{"formula": "a-InGaZnO (In:Ga:Zn = 1:1:2)", "case": "O atom (bonded to 2 In and 2 Zn; 4.00 Å from the defect) at an O vacancy holding one H (charge +1; as H on metal; the missing O was bonded to 2 Ga and 1 Zn; nearest metals Ga at 1.7 Å, Ga at 1.9 Å, Zn at 2.0 Å, In at 3.2 Å and Zn at 3.4 Å)", "xc": "LAK on r2SCAN geometries", "remark": "such values missed their lab check; a learned potential made the glass", "¹⁷O quadrupolar coupling constant C_Q [MHz]": -1.86}
{"formula": "cubic BAs", "sg": "No. 216", "case": "shear displacement of 1/2[1-10] across the (111) slip plane, in the shuffle set, under 2% tensile biaxial strain in the plane", "xc": "DFT (r2SCAN)", "remark": "not checked against measurements", "unstable stacking energy, atoms relaxed only perpendicular to the fault plane [mJ/m²]": 3095, "fractional slip displacement at the energy maximum, relaxed only along the plane normal": 0.5, "maximum restoring stress, relaxation along the plane normal only [GPa]": 31.05}
{"formula": "CF3COOH over Ru(0001) partly covered by a (2×2) O adlayer of one-quarter monolayer in hcp threefold hollows", "case": "coverage 0.99 per nm², intact", "xc": "rev-vdW-DF2", "shortest O(adsorbate)-Ru(surface) bond length [angstrom]": 2.15}
{"formula": "isolated Cu adatom at an Ti-alloyed A-type step edge on Cu(111) (Ti in alternate edge sites)", "xc": "DFT-PBEsol", "remark": "the same calculation in r2SCAN+rVV10 missed its lab check on barriers; the added element's arrangement is assumed", "hopping activation energy on the upper side of the step, on the terrace [eV]": 0.048, "energy barrier for hops parallel to the step, at its lower edge [eV]": 0.426, "step-descent barrier by hopping, from the upper step edge [eV]": 0.510, "saddle-point energy for hopping down the step relative to the terrace-diffusion saddle point [eV]": 0.235, "energy barrier for an adatom at the upper step edge to descend by exchange with a step-edge atom [eV]": 0.147, "EES (exchange), descent saddle relative to terrace saddle [eV]": -0.128}
{"formula": "the gas-phase dissociative ionization e⁻ + RuI2(CO) → RuI(CO)⁺ + I + 2 e⁻", "xc": "CCSD(T)//ωB97X-D3(BJ)", "remark": "not checked against measurements; includes a large, rough spin-orbit shift", "thermochemical threshold at 0 K [eV]": 10.49}
{"formula": "cubic TiN", "sg": "No. 225", "case": "V_Ti–I complex", "xc": "PBEsol on rescaled r2SCAN geometries", "remark": "not checked against measurements; the small cell strains the interstitial, raising its energy", "log10 of the vacancy-to-host-atom ratio at which half of the iodine is trapped at 100 °C": -69.1, "log10 of the vacancy-to-host-atom ratio at which half of the iodine is trapped at 400 °C": -38.4, "log10 of the vacancy-to-host-atom ratio at which half of the iodine is trapped at 800 °C": -24.2}
{"formula": "the gas-phase dissociative electron attachment e⁻ + GaMe2(OH2) → GaMe(OH2)⁻ (as loosely held pieces) + CH3", "xc": "CCSD(T)//ωB97X-D3(BJ)", "remark": "not checked against measurements", "thermochemical threshold at 0 K [eV]": 1.41}
{"formula": "unmodified tungsten (110)", "case": "ordered monolayer of the phosphonic acid C2H7O3P (R-PO(OH)2 → RPO3H* + ½ H2, R = ethyl), 3.54 molecules per nm², 1 per cell", "xc": "optB88-vdW on rev-vdW-DF2 geometries", "remark": "not checked against measurements", "average reaction energy per adsorbate (uncoated surface and gas as reference, negative = favourable) [eV]": -2.98}
{"formula": "β-Si3N4(0001) surface with 6.0 NH2 and 6.0 NH groups per nm²", "case": "C atom (in C5H5Mg; bonded to H, 2 C and Mg; one of 2 alike) of the adsorbed product of the step N-H* + MgCp2 → N-Mg(C5H5)* + CpH, coverage 0.67 per nm²", "xc": "r2SCAN ΔSCF on r2SCAN+rVV10 geometries", "remark": "not checked against measurements; the product may have lower forms", "shift in carbon 1s binding energy from that of carbon bonded to H, 2 C and Mg in gaseous bis(cyclopentadienyl)magnesium [eV]": -2.23, "initial-state part of the C 1s shift (relative to C bonded to H, 2 C and Mg in gaseous MgCp2) [eV]": -1.22, "final-state (screening) part of the C 1s shift (relative to C bonded to H, 2 C and Mg in gaseous MgCp2) [eV]": -1.01}
{"formula": "cubic Mo", "sg": "No. 229", "case": "in compression along [111], other stresses relaxed", "xc": "DFT (r2SCAN)", "transverse strain along [1-10] at 0.8% compressive strain [%]": 0.3, "transverse strain along [1-10] at 2% compressive strain [%]": 0.7, "transverse strain along [1-10] at 4% compressive strain [%]": 1.3, "transverse strain along [1-10] at 6% compressive strain [%]": 2.0, "transverse strain along [1-10] at 8% compressive strain [%]": 2.7, "transverse strain along [1-10] at 10% compressive strain [%]": 3.5}
{"formula": "atomic N adsorbed on AlN(0001), with NH2 on three in four of the top Al atoms and NH3 on the rest", "case": "coverage 1.00 per nm²", "xc": "RPBE-D3//r2SCAN+rVV10", "remark": "not checked against measurements; the slab has an unscreened polarization field; at best metastable, as a reacted form is lower in r2SCAN+rVV10", "adsorption energy, negative when adsorption is favourable [eV]": -1.17, "E_ads (vs. ½ N2) [eV]": 3.88}
{"formula": "graphene with an adsorbed Ru_5 cluster", "case": "unreacted with the surface", "xc": "r2SCAN+rVV10", "remark": "this method missed its lab check", "energy of the heaped or upright form less the flat-lying form [eV]": -1.43}
{"formula": "α-quartz SiO2", "sg": "P3221", "case": "P on Si's site next to a vacancy of Si, charge 0, spin 1/2, about C1 symmetry", "xc": "PBEsol on HSE06 geometries", "total oxygen spin population [electrons]": 0.99, "total phosphorus spin population [electrons]": 0.00, "total silicon spin population [electrons]": 0.01}
{"formula": "an isolated pair of neutral Mg and Ar atoms", "case": "lowest electronic state found, spin-unrestricted", "xc": "scalar-relativistic r2SCAN", "remark": "spin-contaminated, so the true ground state's may differ", "Nα − Nβ at R = 0.4 Å": 0.00, "Nα − Nβ at R = 0.45 Å": 2}
{"formula": "gas-phase ion-pair process e⁻ + SiCl3(NCO) → SiCl3⁺ + NCO⁻ + e⁻", "xc": "CCSD(T)//ωB97X-D3(BJ)", "remark": "not checked against measurements", "thermochemical threshold at 0 K [eV]": 9.38}
{"formula": "initially bare NiAl(110), after adsorbing 13.0 F per nm²", "case": "0.92 nm² cell", "xc": "r2SCAN+rVV10", "remark": "a rebuilt layer, which a real surface needn't reach", "initial mean Bader charge on lifted surface Al with 2 bonds to added F [e]": 2.00, "mean q_Bader(Al) after modification, lifted surface Al bonded to 2 added F atoms [e]": 2.14, "mean d(Al–Ni) of intact back bonds before modification (lifted surface Al bearing 2 added F) [angstrom]": 2.381, "average length of the intact Al–Ni back bonds after surface modification (lifted surface Al bonded to 2 added F) [angstrom]": 2.248}